Calculated properties

Within r²SCAN+rVV10, the band of the bend of OH bonded to two Al and Ru (the 2nd highest in wavenumber of 3 such; one mode per cell) at the reacting site after the step O-H* + Ru(EtCp)2 → O-Ru(EtCp)* + EtCpH on OH-terminated α-Al2O3(0001) with 15.3 bridging OH nm⁻² (1.4 nm² per periodic cell) (remark: not checked against measurements; the product may have lower forms) is found to have an infrared intensity (per cell, field normal to the surface) of 26 km/mol.

Within DD-PBE0 on HSE06 geometries, Ga on the Mg site adjacent to a Mg monovacancy in cubic MgO (No. 225) (charge +2, spin 3/2, about C2v symmetry, nucleus: O with 5 Mg at 2.09 to 2.20 Å, 2.97 Å from the atom with the most spin, mean of 2 alike) is found to have an isotropic ¹⁷O hyperfine coupling a of -16.7 MHz, an axial ¹⁷O hyperfine coupling b (A∥ = a + 2b) of -27.1 MHz, a quadrupole coupling eQVzz/h of ¹⁷O of -9.92 MHz and a net spin on the atom (in its Voronoi cell) of 0.545 electrons.

vacancy-compensated Ba-doped Pca2₁ HfO2, Ba on 6.25% of cation sites and vacancies on 3.12% of O sites (0% biaxial strain relative to the polar phase's (111) plane, lowest-energy orientation for this phase, one Hf30Ba2O62 SQS cell) was studied in r²SCAN+rVV10 (remark: not checked against measurements), where its energy relative to the polar Pca21 film equals 0.0 meV per formula unit.

monoclinic P21/c HfO2 with 6.25% cation-site Lu doping and 1.56% of O sites vacant for charge compensation (0% biaxial strain relative to the polar phase's (111) plane, lowest-energy orientation for this phase, one Hf30Lu2O63 SQS cell) was studied in r²SCAN+rVV10 (remark: the monoclinic phase is strongly distorted), where its density equals 9.937 g/cm³ and its effective polar phonon frequency equals 252 cm-1.

Within ωB97M-V//ωB97X-D3(BJ), the gas-phase dissociative ionization e⁻ + ScH(iPr)2 → Sc(iPr)2 + H⁺ + 2 e⁻ (remark: not checked against measurements) is found to have a thermochemical threshold energy at 0 K of 16.79 eV.

Within r²SCAN on r²SCAN+rVV10 geometries, an O atom (in C2CoNO3; bonded to C; O-C 1.14 Å) of reacted Co(CO)3(NO) (split into C2CoNO3 (on Ir) and CO (on Ir)) on adsorbate-free Ir(111) (coverage 0.98 × 10¹⁴ cm⁻²) (remark: other products may be lower) is found to have a Bader charge of O (ground state) of -1.10 e.

The reaction Si-O + HCl → Si-Cl + H-O of one molecule with one Si-O bond in non-crystalline SiOCN with 11 atom % H (represented by Si40O40N18C10H14) (attack on Si bonded to 3 O and 1 N, cleaving one 1.62 Å bond to O that bridges 2 Si at 111°, site chosen for low TS energy) was studied in PBE0-D3(BJ) on r²SCAN+rVV10 geometries (remark: the glass is a bond-switching model), where its computed gap of the cell at Γ (before the molecule comes) equals 6.46 eV and its computed gap of the cell at Γ (with the molecule beside it, before it reacts) equals 6.55 eV.

Within r2SCAN, an O atom (bonded to 2 In and 2 Ga; 3.52 Å from the defect) at an O vacancy holding one H (charge -1; as H on metal; the missing O was bonded to 1 In and 2 Ga; nearest metals Ga at 1.7 Å, Ga at 1.9 Å, In at 2.2 Å, In at 3.2 Å and Ga at 3.5 Å) in amorphous indium-gallium oxide (1:2 In:Ga) (remark: such values missed their lab check; a learned potential made the glass; the structure isn't a minimum in HSE06; metals trap two of the electrons, and in HSE06 such forms are almost never as stable as charge +1; the sign means little, as η is near 1) is found to have a quadrupole coupling C_Q of ¹⁷O of -2.98 MHz and a field-gradient asymmetry η of 0.91.

Within HSE06 on r²SCAN geometries, an In atom (neighbours O at 2.08, 2.09, 2.14 and 2.15 Å; nearest metal Ga at 3.04 Å; 1.94 Å from the defect) at an O vacancy with one H 3.3 Å away (charge 0; as H on metal; the missing O was bonded to 1 Ga and 3 Zn; the metals nearest to the vacant site are Ga at 1.7 Å, In at 1.9 Å, Zn at 2.2 Å, Ga at 3.3 Å and In at 3.8 Å) in amorphous indium gallium zinc oxide with an atomic ratio of In:Ga:Zn = 3:2:1 (remark: not checked against measurements; a learned potential made the glass; this method's Ga and In couplings were 30 to 70% too small in two measured radicals; the isotropic part lacks core polarization; this form is never the stable one in HSE06) is found to have an isotropic ¹¹⁵In hyperfine coupling of 1673 MHz, a principal ¹¹⁵In hyperfine value (smallest in size) of 1608 MHz, a principal ¹¹⁵In hyperfine value (middle in size) of 1612 MHz and a principal ¹¹⁵In hyperfine value (largest in size) of 1799 MHz.

Within HSE06 ΔSCF on r²SCAN+rVV10 geometries, a C atom (bonded to H and 2 C; one of 5 alike) of intact adsorbed SiPh(OMe)3 on hydroxylated (-111) face of monoclinic-phase HfO2 bearing 2.3 terminal and 2.3 bridging OH groups per square nanometer (coverage 0.76 × 10¹⁴ cm⁻²) (remark: not checked against measurements) is found to have a core-level C 1s binding-energy shift (relative to C bonded to H and 2 C in gaseous SiPh(OMe)3, a mean over 5 such atoms) of -0.76 eV.

A Pt interstitial defect in beta-MoSi2 (growth conditions chosen to minimise the dopant's formation energy, Pt chemical potential -1.04 eV referenced to the element) was studied in r²SCAN with HSE06 band edges (remark: an unsure finite-size correction; a lower state may be missing; not checked against measurements), where its formation energy with Fermi level at valence band top (charge 0) equals 5.00 eV, its formation energy with Fermi level at valence band top (charge -2) equals 6.08 eV and its formation energy with Fermi level in mid gap equals 5.00 eV.

Within r²SCAN+rVV10//rev-vdW-DF2, the bond-breaking step RhCl3* → RhCl2* + Cl* on oxygen-precovered rhodium (111), 9.9 O nm⁻² (A = 1.01 nm²) (remark: this method puts whole depositions too far uphill; the layer rearranges into a higher form than its reference, and a lower one may exist; the search may have missed a lower arrangement of the layer; the slab's lower magnetic state isn't used) is found to have a reaction energy (each species adsorbed separately) of 0.24 eV.

An As atom (bonded to 3 C) of gaseous trimethylarsine (AsMe3) (molecule in isolation) was studied in all-electron r²SCAN ΔSCF on r²SCAN+rVV10 geometries (remark: its lab check passed, but lacked some of these elements), where its core-level As 3d5/2 binding-energy shift (relative to As bonded to 3 H in gaseous AsH3) equals -1.22 eV.

Within rev-vdW-DF2, an ordered monolayer of the phosphonic acid C18H39O3P (R-PO(OH)2 → RPO3H* + H*, R = octadecyl, H* on a surface anion) on bare tetragonal SrTiO3(001), SrO-ended (coverage 3.3 molecules nm⁻², 1 per surface cell) (remark: this kind of calculation missed its lab check; such changes were mostly too negative; protons moved, so the layer isn't quite the equation's product; includes a rearrangement of the surface) is found to have a change in work function on coating (the step in the vacuum level, with no band bending) of 1.54 eV.

Within ωB97M-V/SMD//B3LYP-D4, the third oxidation transition state of the Ga-P bond in the GaP model cluster Ga(OH)2(H2O)-PH2 with aqueous H2O2 (6 further explicit waters, etchant at 1 mol/L, multistep oxidation; at this point: P-O forms, Ga-P breaks, O-O breaks and H transfer) (remark: probably too high, as this functional overestimates saddles with a long O-O bond) is found to have a Ga-P Wiberg bond order (bond to the leaving group) of 0.20, an intrinsic atomic orbital charge on the central Ga of 1.30 e and an intrinsic atomic orbital charge on the leaving P of 0.39 e.

Within HSE06, Mg on the Ga site adjacent to Zn on the Ga site in β-Ga2O3 (No. 12) (charge -1, spin 1/2, on the Ga site with 4 O at a mean 1.84 Å and the Ga site with 6 O at a mean 2.00 Å, about C1 symmetry, nucleus: Ga with 4 O at 1.81 to 1.88 Å, 1.88 Å from the atom with the most spin) (remark: the isotropic part lacks core polarization) is found to have an isotropic ⁶⁹Ga hyperfine coupling a of -78.0 MHz and an axial ⁶⁹Ga hyperfine coupling b (A∥ = a + 2b) of -1.33 MHz.